Computed values

orthorhombic PtSi (Pnma), (010) surface plane, 3.6 Å thick film
functional: GGA-PBE
mean nearest-neighbor separation: 2.441 angstrom
film thickness t from the outermost nuclear positions: 2.615 angstrom
shortest interatomic contact: 2.441 angstrom

anti-CdCl2-type Cs$_2$O, (11$\bar{2}$0) surface plane, 4.1 Å thick film
functional: r²SCAN
mean nearest-neighbor separation: 2.652 angstrom
film thickness t from the outermost nuclear positions: 2.800 angstrom
shortest interatomic contact: 2.652 angstrom

Ni3Cd2Sn2 (C2/m), (110) surface, 8.0 Å film
functional: GGA-PBE
mean nearest-neighbor separation: 2.528 angstrom
film thickness t from the outermost nuclear positions: 6.874 angstrom
shortest interatomic contact: 2.381 angstrom

hexagonal LiI, (10$\bar{1}$0) surface plane, 11.9 Å thick film
functional: GGA-PBE
mean nearest-neighbor separation: 2.721 angstrom
film thickness t from the outermost nuclear positions: 9.512 angstrom
shortest interatomic contact: 2.643 angstrom

rhombohedral Ti$_2$Hf$_2$CN$_3$ (R$\bar{3}$m), (11$\bar{2}$0) surface plane, 7.8 Å thick film
functional: GGA-PBE
mean nearest-neighbor separation: 2.104 angstrom
film thickness t from the outermost nuclear positions: 6.327 angstrom
shortest interatomic contact: 2.013 angstrom

monoclinic ReMoS$_3$Se (Pm), nanosheet, 2-layer
functional: r2SCAN+D3(BJ)
mean nearest-neighbor separation: 2.400 angstrom
z$_{max}$ − z$_{min}$ of the atomic positions: 9.622 angstrom
mean interlayer distance: 6.253 angstrom

α-quartz GeO$_2$ (P3$_1$21), (0001) surface plane, 5.7 Å thick film
functional: GGA-PBEsol
remark: doubtful
mean nearest-neighbor separation: 1.721 angstrom
shortest interatomic contact: 1.656 angstrom

hexagonal GaSr$_3$N$_3$ (P6$_3$/m), (0001) surface plane, 5.4 Å thick film
functional: GGA-PBEsol
mean nearest-neighbor separation: 2.184 angstrom
film thickness t from the outermost nuclear positions: 2.705 angstrom
shortest interatomic contact: 1.921 angstrom

wolframite WNiO$_4$, (001) surface plane, 9.7 Å thick film
functional: LDA
remark: doubtful
mean nearest-neighbor separation: 1.828 angstrom
shortest interatomic contact: 1.745 angstrom

monoclinic GaAgSeTe (Cc), (010) surface plane, 8.6 Å thick film
functional: GGA-PBEsol
mean nearest-neighbor separation: 2.519 angstrom
film thickness t from the outermost nuclear positions: 7.572 angstrom
shortest interatomic contact: 2.427 angstrom

Zn, (10$\bar{1}$0)-cut slab, thickness ~11 Å, Pb replacing the outermost Zn atoms
functional: GGA-PBEsol
mean nearest-neighbor separation: 2.586 angstrom
z$_{max}$ − z$_{min}$ of the atomic positions: 10.82 angstrom
shortest interatomic distance between a substituted site and the remainder of the film: 3.301 angstrom

monoclinic GaAlO3 (C2/m), (100) surface, 5.9 Å film
functional: GGA-PBEsol
mean nearest-neighbor separation: 1.812 angstrom
film thickness t from the outermost nuclear positions: 3.976 angstrom
shortest interatomic contact: 1.777 angstrom